{"compound": "wurtzite-phase Al0.75Y0.25N (0001) layer between two grounded C-terminated TaC (111) contacts", "system": "film thickness 8 cation planes, less abundant cation ordered in zigzag chains, rock-salt-structured TaC strained in-plane to match the film, atomically sharp interfaces, single-domain state", "method": "TASK on r²SCAN+rVV10 geometries", "remark": "the same calculation in HSE06 missed its lab check; the electrode is strained by up to 6.2%", "conduction-band offset from the electrode Fermi level (P away from the interface) [eV]": 1.90, "electron Schottky barrier height with polarization pointing toward the interface [eV]": 2.96, "EF − EV at the interface that the polarisation points away from [eV]": 2.40, "hole Schottky barrier height with polarization pointing toward the interface [eV]": 1.34}
{"compound": "a shorted capacitor of polar (Pca21) Hf0.5Zr0.5O2 (001) between Ti-ended TiN(111) electrodes", "system": "8 cation planes thick, ordered alloy, rock-salt TiN strained to fit the film, abrupt single-domain model, polarization counted from cubic fluorite, with 1/2 H added for each outermost cation at its top interface, polarized toward the top interface", "method": "HSE06 band edges on the r²SCAN+rVV10 line-up", "remark": "this method missed its lab check", "conduction-band offset from the electrode Fermi level (P away from the interface) [eV]": 1.43, "electron Schottky barrier height with polarization pointing toward the interface [eV]": 1.89, "EF − EV at the interface that the polarisation points away from [eV]": 4.35, "hole Schottky barrier height with polarization pointing toward the interface [eV]": 3.89}
{"compound": "polar o-phase (Pca21) Hf0.5Zr0.5O2 (001) layer between two grounded Ni (001) contacts", "system": "10 cation layers, ordered cation arrangement, fcc nickel pseudomorphic to the film, single ferroelectric domain, abrupt junctions, P relative to centrosymmetric cubic fluorite", "method": "r²SCAN+rVV10", "remark": "the same calculation in HSE06 missed its lab check", "conduction-band offset from the electrode Fermi level (P away from the interface) [eV]": 1.94, "electron Schottky barrier height with polarization pointing toward the interface [eV]": 2.41, "EF − EV at the interface that the polarisation points away from [eV]": 2.66, "hole Schottky barrier height with polarization pointing toward the interface [eV]": 2.19}
{"compound": "polar o-phase (Pca21) Hf0.5Zr0.5O2 (111) layer between two grounded Rh (111) contacts", "system": "10 cation layers, ordered cation arrangement, fcc rhodium pseudomorphic to the film, single ferroelectric domain, abrupt junctions, P relative to centrosymmetric cubic fluorite", "method": "LDA on r²SCAN+rVV10 geometries", "remark": "the same calculation in HSE06 missed its lab check", "conduction-band offset from the electrode Fermi level (P away from the interface) [eV]": 1.76, "electron Schottky barrier height with polarization pointing toward the interface [eV]": 1.84, "EF − EV at the interface that the polarisation points away from [eV]": 2.22, "hole Schottky barrier height with polarization pointing toward the interface [eV]": 2.13}
{"compound": "shorted MIM capacitor with a wurtzite Al0.67Sc0.33N(0001) dielectric and Mo(110) electrodes", "system": "8 cation planes thick, ordered alloy with zigzag chains of the rarer cation, bcc Mo strained to fit the film, abrupt single-domain model, with Ta in place of the metal of the electrode's first plane at its top interface, polarized away from the top interface", "method": "RPBE on r²SCAN+rVV10 geometries", "remark": "the same calculation in HSE06 missed its lab check", "conduction-band offset from the electrode Fermi level (P away from the interface) [eV]": 0.64, "electron Schottky barrier height with polarization pointing toward the interface [eV]": 1.32, "EF − EV at the interface that the polarisation points away from [eV]": 2.38, "hole Schottky barrier height with polarization pointing toward the interface [eV]": 1.71}
{"compound": "wurtzite-phase Al0.67Sc0.33N (0001) layer between two grounded Ti-terminated TiN (111) contacts", "system": "8 cation planes thick, ordered alloy with zigzag chains of the rarer cation, rock-salt TiN strained to fit the film, single domain, with In in place of all the outermost cations at its top interface, polarized away from the top interface", "method": "RPBE on r²SCAN+rVV10 geometries", "remark": "the same calculation in HSE06 missed its lab check; the electrode is strained by up to 5.6%; an interface reacted", "conduction-band offset from the electrode Fermi level (P away from the interface) [eV]": 1.69, "electron Schottky barrier height with polarization pointing toward the interface [eV]": 1.48, "EF − EV at the interface that the polarisation points away from [eV]": 1.16, "hole Schottky barrier height with polarization pointing toward the interface [eV]": 1.37}
{"compound": "short-circuited stack of SrO-terminated SrRuO3(001) bottom electrode, tetragonal P4mm BaTiO3 (001) film and Ir(001) top electrode", "system": "thickness 17 cation planes, TiO2 ending, SrRuO3 (cubic perovskite) and Ir (fcc) strained to fit the film, abrupt monodomain, downward polarization", "method": "PBEsol on r²SCAN+rVV10 geometries", "remark": "the same calculation in HSE06 missed its lab check; sensitive to spin; a band edge is near the Fermi level in r2SCAN+rVV10, so carriers may spill into the film", "conduction-band offset from the electrode Fermi level (P away from the interface) [eV]": 0.31, "electron Schottky barrier height with polarization pointing toward the interface [eV]": -0.01, "EF − EV at the interface that the polarisation points away from [eV]": 1.51, "hole Schottky barrier height with polarization pointing toward the interface [eV]": 1.82}
{"compound": "shorted MIM capacitor with a wurtzite Al0.67Sc0.33N(0001) dielectric and Nb(111) electrodes", "system": "8 cation layers, cation-ordered alloy with the minority species in zigzag chains, body-centered cubic Nb strained into lattice match with the film, sharp-interface monodomain model", "method": "HSE06 band edges on the r²SCAN+rVV10 line-up", "remark": "this method missed its lab check; the electrode is strained by up to 5.3%", "conduction-band offset from the electrode Fermi level (P away from the interface) [eV]": 1.42, "electron Schottky barrier height with polarization pointing toward the interface [eV]": 1.22, "EF − EV at the interface that the polarisation points away from [eV]": 2.77, "hole Schottky barrier height with polarization pointing toward the interface [eV]": 2.98}
{"compound": "shorted MIM capacitor with a wurtzite Al0.67Sc0.33N(0001) dielectric and Pt(111) electrodes", "system": "8 cation planes thick, ordered alloy with zigzag chains of the rarer cation, fcc Pt strained to fit the film, abrupt single-domain model, with 1 N removed and 1 O added for each outermost cation at its top interface, polarized away from the top interface", "method": "TASK on r²SCAN+rVV10 geometries", "remark": "the same calculation in HSE06 missed its lab check", "conduction-band offset from the electrode Fermi level (P away from the interface) [eV]": 2.27, "electron Schottky barrier height with polarization pointing toward the interface [eV]": 2.70, "EF − EV at the interface that the polarisation points away from [eV]": 1.76, "hole Schottky barrier height with polarization pointing toward the interface [eV]": 1.33}
{"compound": "orthorhombic (Pca2_1) Hf0.5Zr0.5O2(111) ferroelectric capacitor with Ru(0001) electrodes at zero bias", "system": "6 cation planes, ordered alloy film, hcp Ru strained in-plane to the film, monodomain with abrupt interfaces, P from cubic fluorite, top electrode's first atomic layer swapped entirely for Nb, up-polarized (toward the top interface)", "method": "PBEsol with a finer k-mesh on r²SCAN+rVV10 geometries", "remark": "the same calculation in HSE06 missed its lab check; the film became distorted at an interface", "conduction-band offset from the electrode Fermi level (P away from the interface) [eV]": 1.50, "electron Schottky barrier height with polarization pointing toward the interface [eV]": 1.01, "EF − EV at the interface that the polarisation points away from [eV]": 2.52, "hole Schottky barrier height with polarization pointing toward the interface [eV]": 3.01}
{"compound": "polar o-phase (Pca21) Hf0.5Zr0.5O2 (111) layer between two grounded Ir (111) contacts", "system": "6 cation planes thick, ordered alloy, fcc Ir strained to fit the film, abrupt single-domain model, polarization counted from cubic fluorite, with 1/2 O removed for each outermost cation at its top interface, polarized toward the top interface", "method": "RPBE on r²SCAN+rVV10 geometries", "remark": "the same calculation in HSE06 missed its lab check", "conduction-band offset from the electrode Fermi level (P away from the interface) [eV]": 1.85, "electron Schottky barrier height with polarization pointing toward the interface [eV]": 1.76, "EF − EV at the interface that the polarisation points away from [eV]": 2.28, "hole Schottky barrier height with polarization pointing toward the interface [eV]": 2.36}
{"compound": "orthorhombic (Pca2_1) Hf0.5Zr0.5O2(001) ferroelectric capacitor with Au(110) electrodes at zero bias", "system": "8 cation layers, ordered cation arrangement, fcc gold pseudomorphic to the film, single ferroelectric domain, abrupt junctions, P relative to centrosymmetric cubic fluorite", "method": "LDA on r²SCAN+rVV10 geometries", "remark": "the same calculation in HSE06 missed its lab check; the electrode is strained by up to 6.0%; an electrode reconstructed", "conduction-band offset from the electrode Fermi level (P away from the interface) [eV]": 2.66, "electron Schottky barrier height with polarization pointing toward the interface [eV]": 2.71, "EF − EV at the interface that the polarisation points away from [eV]": 1.40, "hole Schottky barrier height with polarization pointing toward the interface [eV]": 1.34}